Simulation summary

According to LDA, CoCu₂S₄Si (I-42m) (P = 10 GPa) has a density of states within about 0.4 eV of the Fermi energy of 0.476 states/eV per atom and a maximum spin magnetic moment on a single atom of 1.617 μ_B. At the rVV10 level, BiTeCl (P63mc) shows a hole eff. mass (directional harmonic avg.) of 0.653 m_0. According to PBE+U, ScBiFe2O6 (R3) has a maximum spin magnetic moment on a single atom of 4.230 μ_B. According to LDA, hcp Mg (P63/mmc) (remark: without LO-TO splitting) has a highest phonon wavenumber at q = 0 (without LO–TO splitting) of 262 1/cm. Measurements on it find a highest zone-centre phonon of 7.23 THz (hcp, 290 K, Γ3+ mode, from force-constant fit to measured phonon data). At the HSE06 level, tetragonal BaO₃Ti ([001] axis strained uniaxially by +1%) shows a calculated band-gap energy of 3.3 eV. In experiments on BaO3Ti (P4mm), the band gap is 3.3 eV (n-type). At the PBE level, Sc₁₀FeSnGe₆ (scandium iron tin germanide) (P-31m) shows a maximum spin magnetic moment on a single atom of 2.090 μ_B. At the PBEsol level, Ti2PtZn (P4/mmm) shows a density of states within about 0.2 eV of the Fermi energy of 0.976 states/eV per atom and an average electron speed at the Fermi level of 2.944 10⁵ m/s. According to PBEsol, Ta2Mo (P-3m1) (on the lattice of W2Mo) has a calculated band-gap energy of 0.0 eV. At the SevenNet-0 (machine-learned potential) level, Ge₈S₂Se₃Te₃ (Pmm2) (remark: without LO-TO splitting) shows a highest phonon wavenumber at q = 0 (without LO–TO splitting) of 238 1/cm. According to PBEsol, AsB₃PSb (Cm) has a lowest zone-center optical phonon frequency (negative if imaginary) of 146.3 1/cm. According to PBE, NbTi3O8 (P2/m) (+2% biaxial strain in the (010) plane, other dimensions held) has a total energy per atom referenced to zero strain of 10.72 meV atom⁻¹ and a mean in-plane stress (negative in compression) of 7.691 GPa. According to PBEsol, LiO₆TaTe (Imma) has a mean atomic volume of 15 Å³/atom. At the HSE06@PBE level, KBiZr₂O₆ (potassium bismuth zirconium oxide) (Pmm2) (P = 7.5 GPa) shows a calculated band-gap energy of 5.1 eV. At the GLLB-SC level, NaCl-type HLi shows a calculated band-gap energy of 6.3 eV. At the PBEsol level, intermetallic Au₃Ag₄In₅ (Cm) shows a mean atomic volume of 20 Å³/atom. According to PBEsol, CdInAlO₄ (cadmium indium aluminum oxide) (R3m) has an E_form of -2.0 eV per atom.